When Na3B20 (Cmmm) (r²SCAN meta-GGA geometry, axes labelled b, a, c from longest to shortest) is calculated with HSE06, the product ρλ of resistivity and mean free path (constant mean free path, along a) is 22.8 ×10⁻¹⁶ Ω m², the product ρλ of resistivity and mean free path (constant mean free path, along b) is 78.7 ×10⁻¹⁶ Ω m², the product ρλ of resistivity and mean free path (constant mean free path, along c) is 48.7 ×10⁻¹⁶ Ω m² and the product ρλ of resistivity and mean free path (constant mean free path, from the conductivity's mean over directions) is 38.9 ×10⁻¹⁶ Ω m².
When the Ruddlesden-Popper phase Sr3Ti2O7 (cell and ions fully relaxed at 0 GPa, I4/mmm, Ruddlesden-Popper prototype axes ordered a ≤ b) is calculated with LDA (remark: the same calculation in r2SCAN+rVV10 missed its lab check), the soft-mode frequency along a is 98 cm-1, the soft-mode frequency along b is 98 cm-1, the soft-mode frequency along c is 200 cm-1, the soft-mode share of the ionic permittivity along a is 0.12, the soft-mode share of the ionic permittivity along b is 0.12 and the soft-mode share of the ionic permittivity along c is 0.32.
We ran r2SCAN+rVV10//rev-vdW-DF2 on the reaction HF* → F* + H* on Si-terminated NbSi2(10-12) (remark: the same calculation in rev-vdW-DF2 missed its lab check) and found that its activation barrier from the adsorbed reactant is 0.16 eV and its energy of the transition state relative to the gas-phase reactant is -0.08 eV.
When S on the Ti sublattice at the (101) twin in C54 TiSi2 (coverage of 1.24 solute atoms per nm², with c the longest axis and a the shortest) is calculated with RPBE (remark: not checked against measurements), the segregation energy from the same sort of site in bulk TiSi2 (negative if bound) (most stable site) is -0.37 eV.
When SiHCl2/CoSi2(110) with mixed Co/Si termination is calculated with RPBE//rev-vdW-DF2 (remark: the same calculation in rev-vdW-DF2 missed its lab check), the formation energy (against HCl(g), SiH4(g) and H2(g)) is -1.80 eV.
We ran HSE06 on V_O–N complex near the a-Al2O3/a-InGaZnO4 interface (1.5 Å into the a-InGaZnO4 from interface 1) (remark: one site in one model) and found that its net spin moment (charge state +3) is 2 μB, its length of the N atom's shortest bond, to O (charge state +3) is 1.235 Å, its intrinsic atomic orbital (IAO) charge of the N atom (charge state +3) is -0.08 e and its largest Hirshfeld spin of one atom, on N (charge state +3) is 1.06 μB.
When the N-B pair (N_Si–B_Si) in diamond cubic silicon (charge -1, C3v symmetry, local vibrational mode: the highest of 2, 2-fold degenerate) is calculated with HSE06 at r2SCAN's lattice, the harmonic wavenumber (64-site cell, one k-point) is 726 cm-1.
When the reaction C2H5S2* + H* → ethanedithiol at a full inhibitor layer of 1,2-ethanedithiol (bound by ethanedithiol + OH* → C2H5S2* + H2O; 2.7 per nm²) on amorphous Al2O3 with 7.2 OH per nm² (1.11 nm² cell) is calculated with r2SCAN+rVV10 (remark: one patch of a glass that a learned potential made; the reference surface relaxed to a lower form; the slab has a lower form), the H-S distance at the transition state (a bond that the reaction forms) is 1.58 Å, the O-H distance at the transition state (a bond that the reaction breaks) is 1.27 Å, the S-Al distance at the transition state (a bond that the reaction breaks, shorter of two) is 2.61 Å, the S-Al distance at the transition state (a bond that the reaction breaks, longer of two) is 2.83 Å, the lower bound on the transition state's imaginary frequency is 737 cm-1 and the zero-point correction to the activation barrier is -0.15 eV.
When tetragonal (P42/nmc) HfO2 doped with Y on 6.25% of the cation sites, with compensating vacancies on 1.56% and uncompensated vacancies on 1.56% of the O sites (σ = 0, single SQS configuration, Hf30Y2O62) is calculated with r2SCAN+rVV10 (remark: not checked against measurements; the tetragonal cell is distorted, and is tetragonal only on average; the atoms moved further after the cell was relaxed, which leaves some stress), the shortest edge of the pseudocubic cell is 5.063 Å, the middle edge of the pseudocubic cell is 5.073 Å and the longest edge of the pseudocubic cell is 5.156 Å.
When an O atom (neighbours Ga at 1.83 Å (which has 4 O), Ga at 1.84 Å (4 O), In at 2.32 Å (5 O); 2.65 Å from the defect) at interstitial H (charge -1; as H on metal; nearest metals Zn at 1.7 Å, In at 1.9 Å, Zn at 3.2 Å, Ga at 3.3 Å and Ga at 3.3 Å) in amorphous In-Ga-Zn oxide (In:Ga:Zn = 1:1:2) is calculated with LAK ΔSCF on r2SCAN geometries (remark: not checked against measurements; a learned potential made the glass; usually not the lowest form at this charge; without the cell's charged background, about 0.2 eV higher per unit of positive charge), the core-level O 1s binding-energy shift (relative to its element's mean in the defect-free film) is 0.19 eV.
When InGaZnO4 (R3m) with Ge on 6.25% of the Zn sites (7.7×10²⁰ cm⁻³) (crystal with Ga and Zn in separate layers, periodic array of neutral dopants, at the undoped r2SCAN lattice, no spin-orbit coupling) is calculated with r2SCAN (remark: not checked against measurements), the number of free electrons per dopant is 2.
When magnesium- and tungsten-codoped wurtzite AlN, with 12.5% and 4.17% of cation sites occupied, respectively (zero stress, one Al40Mg6W2N48 special quasirandom structure (SQS), single-domain) is calculated with r2SCAN+rVV10 (remark: not checked against measurements), the elastic constant C11 is 356 GPa, the elastic constant C12 is 134 GPa, the elastic constant C13 is 110 GPa, the elastic constant C33 is 293 GPa and the elastic constant C44 is 109 GPa.
When a Zn atom (bonded to 4 O; 3.55 Å from the defect) at an O vacancy holding one H (charge +1; as H on metal; the missing O was bonded to 2 In, 1 Ga and 1 Zn; nearest metals In at 2.1 Å, In at 2.2 Å, Ga at 2.2 Å, Zn at 2.6 Å and Zn at 3.6 Å) in amorphous In-Ga-Zn oxide (In:Ga:Zn = 1:3:2) is calculated with r2SCAN (remark: not checked against measurements; a learned potential made the glass; without the cell's charged background, about 0.2 eV higher per unit of positive charge; with the core hole its sign may differ), the initial-state Zn 1s binding-energy shift (relative to its element's mean in the defect-free film) is 0.03 eV and the initial-state Zn 1s binding-energy shift (relative to the same atom without the defect) is 0.08 eV.
We ran transition-state theory on rev-vdW-DF2//r2SCAN+rVV10 on the reaction C-H* + RuO4 → C-(RuO4·H)* at a full inhibitor layer of HCOOH (bound by HCOOH + OH* → CHO2* + H2O; 1.4 per nm²) on methylated amorphous SiO2 with 2.8 Si-CH3/nm² and 1.4 OH/nm² (model of SiOCH) (supercell area 1.45 nm², p_gas = 10 Pa) (remark: not checked against measurements; one patch of a glass that a learned potential made; the slab may have a lower form; with estimated vibrations) and found that its log10 of the rate constant of the reaction from the adsorbed state in s⁻¹ (250 °C) is 0.3.
When the decomposition of surface-bound Mo(CO)₄ to surface-bound Mo(CO)₃ and CO on silicon-terminated tetragonal MoSi₂(112) is calculated with rev-vdW-DF2, the Mo-C distance in the transition state (breaking bond) is 2.63 Å, the magnitude of the transition state's imaginary frequency (rigid slab) is 103 cm-1, the net Bader charge on the adsorbate in the transition state is -0.64 e and the zero-point correction to the forward barrier is -0.01 eV.
When V_O defect in the interface region of a-HfO2 on a-Al2O3 (0.9 Å into the amorphous Al2O3 from interface 1, total charge 0, reaction: the O vacancy + H2 → 2 H on its cations) is calculated with HISS (remark: one path at one site in one model; not checked against measurements), the forward barrier is 0.30 eV.
When an O atom (bonded to 2 In and 1 Zn; 2.82 Å from the defect) at interstitial H (charge +1; as a hydroxyl; nearest metals Ga at 2.5 Å, Zn at 2.7 Å, In at 2.9 Å, Ga at 3.0 Å and In at 3.0 Å) in amorphous InGaZnO4 of low density (5.24 g/cm³) is calculated with HSE06 on r2SCAN geometries (remark: such values missed their lab check; a learned potential made the glass), the quadrupole coupling C_Q of ¹⁷O is 5.19 MHz.
We ran transition-state theory on rev-vdW-DF2//r2SCAN+rVV10 on RuO4 adsorbed on adsorbate-free amorphous HfO2 (1.19 nm² supercell) (remark: this method missed its lab check on desorption; one patch of a glass that a learned potential made) and found that its Arrhenius activation energy of molecular desorption (250 °C) is 1.07 eV, its log10 of the rate constant of molecular desorption in s⁻¹ (150 °C) is 4.4, its log10 of the rate constant of molecular desorption in s⁻¹ (250 °C) is 6.8, its log10 of the rate constant of molecular desorption in s⁻¹ (350 °C) is 8.5 and its log10 of the rate constant of molecular desorption in s⁻¹ (450 °C) is 9.6.
We ran r2SCAN+rVV10//rev-vdW-DF2 on cyclo[CH2CH2CH2CHCH] adsorbed on Ru(10-15) (remark: the same calculation in rev-vdW-DF2 missed its lab check on binding energies) and found that its harmonic free energy of adsorption at 10 Pa (200 °C) is -0.99 eV, its harmonic free energy of adsorption at 10 Pa (300 °C) is -0.72 eV and its harmonic free energy of adsorption at 10 Pa (400 °C) is -0.45 eV.
When the reaction Ta(NMe2)5 → Ta(NMe2)4* + NMe2* (Ta(NMe2)5 = pentakis(dimethylamido)tantalum) at a full inhibitor layer of bis(dimethylamino)dimethylsilane (bound by SiMe2(NMe2)2 → SiC4H12N* + C2H6N*; 1.3 per nm²) on bare W(110) (1.48 nm² cell, gas at 10 Pa) is calculated with transition-state theory on rev-vdW-DF2//r2SCAN+rVV10 (remark: not checked against measurements; a product has no bond to the surface, and might desorb; the inhibitors move aside, over an unknown barrier; with estimated vibrations), the log10 of the net rate per site in s⁻¹, ignoring competing reactions (150 °C) is -36.6, the log10 of the net rate per site in s⁻¹, ignoring competing reactions (250 °C) is -30.8 and the log10 of the net rate per site in s⁻¹, ignoring competing reactions (350 °C) is -26.8.
We ran harmonic transition-state theory on RPBE//rev-vdW-DF2 on the reaction Mo(NH)F6* + H* → Mo(NH)F5* + HF* on Mo/N-terminated β-Mo2N(001) (remark: only an estimate, as no saddle converged) and found that its log10 of the forward rate constant in s⁻¹ (200 °C, per site at unit coverages) is 4.0, its log10 of the forward rate constant in s⁻¹ (300 °C, per site at unit coverages) is 5.7, its log10 of the forward rate constant in s⁻¹ (400 °C, per site at unit coverages) is 6.9 and its log10 of the backward rate constant in s⁻¹ (300 °C, per site at unit coverages) is 5.7.
We ran scalar-relativistic r2SCAN on an isolated pair of neutral Na and Os atoms (lowest electronic state found, the interaction energy over the bare nuclei's repulsion) (remark: not checked against measurements) and found that its screening function (0.25 Å apart) is 0.165, its screening function (0.3 Å apart) is 0.126, its screening function (0.35 Å apart) is 0.0985, its screening function (0.4 Å apart) is 0.0783, its screening function (0.45 Å apart) is 0.0630 and its screening function (0.5 Å apart) is 0.0508.
When an isolated Ir adatom on Ir(111) with 0.25 ML of Zn substituted into the surface layer is calculated with PBEsol (remark: not checked against measurements; the added element's arrangement is assumed), the hopping diffusion barrier in the easiest direction is 0.743 eV and the barrier for exchange with a surface atom is 1.215 eV.
We ran a collision-limit estimate on r2SCAN-D4//PBE0-D3(BJ) on the gas-phase reaction Rh(allyl)3 → Rh(allyl)2 + allyl (remark: not checked against measurements) and found that its log10 of an upper bound on the high-pressure rate constant in s⁻¹ (200 °C) is -1.2, its log10 of an upper bound on the high-pressure rate constant in s⁻¹ (300 °C) is 2.4 and its log10 of an upper bound on the high-pressure rate constant in s⁻¹ (400 °C) is 5.0.